Computed values

Crystal	Symmetry	System	Functional	Remark	Result
beta-Si3N4	P63/m	Mn on Si's site, net spin 3 μB at charge 0 and 4 μB at charge -1	DD-r2SCAN	such values missed their lab check	energy released on relaxing charge state 0 from the equilibrium geometry of charge state -1 to its own 0.80 eV; electron–phonon coupling strength (Huang–Rhys factor) in charge state 0, from the geometry of charge state -1 11; ħΩ (charge 0, 0/-1 configuration coordinate) 62 meV; energy released on relaxing charge state -1 from the equilibrium geometry of charge state 0 to its own 0.90 eV; electron–phonon coupling strength (Huang–Rhys factor) in charge state -1, from the geometry of charge state 0 13; ħΩ (charge -1, 0/-1 configuration coordinate) 63 meV
gas-phase dissociative ionization e⁻ + EtPO3H2 → CH3CH2PO2OH⁺ (rearranged) + H + 2 e⁻	-	parent molecule: ethylphosphonic acid	CCSD(T)//ωB97X-D3(BJ)	not checked against measurements	thermochemical threshold at 0 K 12.26 eV
first intermediate of Si-N bond cleavage by NH2O⁻ in the silicon nitride cluster model Si(NH2)3-NH2 in aqueous solution	-	3 further explicit waters, etchant at 1 mol/L, associative path; at this point: adduct	ωB97M-V/SMD//B3LYP-D4	-	Si(central)–N(leaving) Wiberg index 0.68; intrinsic atomic orbital (IAO) charge on the Si center 1.69 e; charge of the departing N atom in the intrinsic atomic orbital basis -1.00 e; new-bond Si–O Wiberg index 0.48
0.5 ML O(3-fold hollow)/Mo(110)-(2×1)	-	surface Mo atom (bonded to 2 O and 10 Mo, and to N of the adsorbate; 1.1 Å below the adsorbate-free surface's top heavy atom) beside intact adsorbed Zr(NMe2)4, surface concentration Γ = 0.89 nm⁻²	PBEsol ΔSCF on r2SCAN+rVV10 geometries	its lab check passed, but had no case like this; partly dissociated, with a bond stretched by over 18%	Mo 3d5/2 core-level binding energy (CLBE, Fermi-level reference, aligned to one measured peak) 228.34 eV; binding energy offset of the molybdenum 3d5/2 photoemission peak from the substrate's own peak 0.44 eV